Task: estimate the r²SCAN + spin-orbit coupling result for n-type conduction in orthorhombic Ba(H2PO2)2 (Ccce).
Answer: max. power factor/τ (T = 300 K) 3.6 ×10¹⁰ W/(m K² s), max. power factor/τ (T = 600 K) 9.7 ×10¹⁰ W/(m K² s) and max. power factor/τ (T = 900 K) 17 ×10¹⁰ W/(m K² s)

Q: What does r²SCAN + spin-orbit coupling give for hole-type charge carriers in orthorhombic Cu3VSe2S2 (Cmm2) (remark: The undoped crystal's own electrons and holes change the coefficient by 10 μV/K or more up to 10¹⁸ per cm³ at 900 K, and the second set's often at heavier doping and lower temperature too. Those values hang on the gap, and on giving electrons and holes the same relaxation time. r2SCAN usually makes a gap too narrow. HSE06 gives these bands a gap of 1.77 eV)?
A: The max. power factor/τ (T = 300 K) is 15 ×10¹⁰ W/(m K² s), the max. power factor/τ (T = 600 K) is 40 ×10¹⁰ W/(m K² s) and the max. power factor/τ (T = 900 K) is 57 ×10¹⁰ W/(m K² s).